| compound | symmetry | system | method | remark | result |
|---|---|---|---|---|---|
| an O vacancy near the interface of amorphous SiO2 on monolayer MoS2 | - | 4.0 Å into the amorphous SiO2 from interface 2, at a site bonded to 2 Si | HSE06+D3(BJ) | one site in one model; one charge is only metastable; this method missed its lab check; includes rebonding | ΔQ = (Σ mi ΔR_i²)^½ between charge states +2 and 0 17.1 amu^½ Å |
| Ti_Si near the interface of SiO2 with the polar (0001) and (000-1) faces of 4H-SiC | - | in 4H-SiC at a depth of 1.3 Å from its C-face (000-1) interface with SiO2 (no. 2), 4 C in the site's first shell | DFT-HSE06 | one site in one model; includes a wider rearrangement of the stack; its depth differs with its charge; includes rebonding | ΔQ = (Σ mi ΔR_i²)^½ between charge states 0 and -2 16.0 amu^½ Å |
| monoclinic Ga2O3 | - | vacancy–N defect pair (V_Ga–N_O), with the Ga site 4-coordinated by O (⟨d⟩ = 1.84 Å) and the O site 3-coordinated by Ga (⟨d⟩ = 1.87 Å), net spin moment 1 μ_B at q = -1, 0 μ_B at q = -2, q = -2 metastable | HISS | one charge is never the lowest (negative U) | ΔQ in the one-dimensional configuration coordinate diagram (-1/-2) 5.22 amu^½ Å; maximum displacement of any atom between the q = -1 and q = -2 geometries 0.53 Å |
| 4H-SiC | No. 186 | C–Cl defect pair (C_i–Cl_C), at a hexagonal (h) C lattice site, total spin moment 1 μB in the 0 charge state and 0 μB in the -1 charge state | DFT-r2SCAN | it has rearranged away from the named sites | ΔQ in the one-dimensional configuration coordinate diagram (0/-1) 0.79 amu^½ Å; maximum displacement of any atom between the q = 0 and q = -1 geometries 0.07 Å |
| GaAs | - | H–Ga defect pair (H_i–Ga_As), N↑ − N↓ equivalent to 1 μB at q = 0 and 0 μB at q = -1 | HISS | - | ΔQ in the one-dimensional configuration coordinate diagram (0/-1) 2.36 amu^½ Å; maximum displacement of any atom between the q = 0 and q = -1 geometries 0.14 Å |
| beta-Si3N4 | No. 176 | H–vacancy defect pair (H_i–V_N), N sublattice position coordinated by 3 Si atoms, mean separation 1.74 Å, total spin magnetization 0 μB (charge state -2), 1 μB (charge state -3) | DFT-HSE06 | - | ΔQ in the one-dimensional configuration coordinate diagram (-2/-3) 1.86 amu^½ Å; maximum displacement of any atom between the q = -2 and q = -3 geometries 0.17 Å |
| AlN | - | vacancy–Hf defect pair (V_N–Hf_Al), N↑ − N↓ equivalent to 1 μB at q = +3 and 0 μB at q = +2 | HISS | the pair isn't bound at some charges | ΔQ in the one-dimensional configuration coordinate diagram (+3/+2) 3.05 amu^½ Å; maximum displacement of any atom between the q = +3 and q = +2 geometries 0.48 Å |
| alpha-quartz SiO2 | - | H–Sn defect pair (H_i–Sn_Si), N↑ − N↓ equivalent to 0 μB at q = +1 and 1 μB at q = 0 | DFT-r2SCAN | - | ΔQ in the one-dimensional configuration coordinate diagram (+1/0) 7.70 amu^½ Å; maximum displacement of any atom between the q = +1 and q = 0 geometries 0.56 Å |
| cubic Y2O3 | Ia-3 | Sc on Y's site, on the Y site with 6 O neighbours at a mean 2.28 Å, net spin 0 μB at charge 0 and 1 μB at charge -1 | HISS | - | ΔQ in the one-dimensional configuration coordinate diagram (0/-1) 2.83 amu^½ Å; maximum displacement of any atom between the q = 0 and q = -1 geometries 0.14 Å |
| wurtzite GaN | P63mc | As on N's site next to a vacancy of N, net spin 1 μB at charge +2 and 0 μB at charge +1 | DD-r2SCAN | one charge is never the lowest (negative U) | ΔQ in the one-dimensional configuration coordinate diagram (+2/+1) 3.19 amu^½ Å; maximum displacement of any atom between the q = +2 and q = +1 geometries 0.23 Å |
| alpha-Al2O3 | R-3c | interstitial Fe, net spin 0 μB at charge +2 and 1 μB at charge +1, in a metastable form at charge +1 | DFT-HSE06 | the spin is unsure; a lower electronic state was found | ΔQ in the one-dimensional configuration coordinate diagram (+2/+1) 1.34 amu^½ Å; maximum displacement of any atom between the q = +2 and q = +1 geometries 0.16 Å |
| CaF2 | Fm-3m | vacancy of F, net spin 1 μB at charge 0 and 0 μB at charge -1 | DD-r2SCAN | - | ΔQ in the one-dimensional configuration coordinate diagram (0/-1) 2.13 amu^½ Å; maximum displacement of any atom between the q = 0 and q = -1 geometries 0.13 Å |